formula	case	method	remark	IR intensity per cell with the field normal to the surface [km/mol]
TMS-functionalized SiO2(101) (α-cristobalite, 2.4 OTMS and 2.4 OH per nm²)	band of the rock of CH3 bonded to Si (mixed with the antisymmetric Si-C stretch of CH3 bonded to Si; the 3rd highest in wavenumber of 3 such; 2 modes per cell) at the reacting site after the step O-H* + SiMe3(NMe2) → O-SiMe3* + HNMe2, 1.6 nm² surface cell	PBEsol	not checked against measurements; one of several forms of this termination; the product may have lower forms; less sure, as it couples to atoms that were held	0.5